First-principles data

crystal  space group  system  method  net magnetic moment [μB per atom]
Fe2Co3  I4/mmm  (001) surface, 21.3 Å film  PW91  2.14